BH3 adsorbed on bare TiN(100), coverage 0.86 per nm², intact by vdW-DF2 -> d_min(B_ads-N_surf) 1.56 Å